Ni3Co3Fe2 (P4mm); DFT-PBE; ΔH_f: -0.05 eV atom⁻¹
ordered In0.5Ga0.5P (P3m1), +2% uniaxial strain parallel to [0001]; HSE06@PBE; computed lowest direct band-gap energy E_dir: 1.366 eV; vs experiment: unstrained In0.5Ga0.5P (alloy, F-43m): band gap 1.9 eV (298 K, direct, random alloy (disordered Ga/In))
ordered Ba0.5Sr0.5ZrO3 (Fm-3m); rigid-ion Morse (force field); average volume per atom: 14.6 Å³/atom
MoVTaSi6 (P2), 1.5 GPa; DFT-PBE; average volume per atom: 13.6 Å³/atom
rutile SnO2, biaxially strained by -0.8% in the (001) plane; DFT-r2SCAN; m_e*: 0.22 mₑ; vs experiment: unstrained SnO2 (P42/mnm): electron mass 0.3 m_e (density-of-states)
ordered BaZr0.5Ti0.5O3 (Pmm2); MACE-MPA-0 (machine-learned potential); ΔH_f: -3.30 eV atom⁻¹
TaVO4 (P21); MACE-MPA-0 (machine-learned potential); lowest optical-branch frequency at the BZ center (negative for an imaginary mode): 102.6 cm^-1
ordered In0.25Al0.75As (Amm2), biaxially strained by -1% in the (010) plane; DFT-PBEsol; length of lattice vector a: 4.049 Å; unit-cell parameter b: 8.234 Å; lattice parameter c: 11.43 Å; density ρ: 4.317 g/cm3; avg. NN distance r_NN: 2.467 Å; d_min(Al–first shell): 2.436 Å
ordered InSb0.5P0.5 (P4mm); r2SCAN+rVV10; average volume per atom: 25.7 Å³/atom
WMoO6 (P4cc); DFT-PBEsol; computed lowest direct band-gap energy E_dir: 0.777 eV
PbLaLi2 (Fm-3m); DFT-PBE; DOS near E_F (about ±0.2 eV): 0.410 states/eV per atom; average Fermi velocity: 5.668 10⁵ m/s; Hill shear modulus: 24.67 GPa; polycrystalline Young's modulus (Hill): 61.37 GPa; single-crystal elastic constant C11: 77.45 GPa; single-crystal elastic constant C12: 21.11 GPa
Ga3NPAs (P3m1); PET-OMAD-S (machine-learned potential); single-crystal elastic constant C44: 39.05 GPa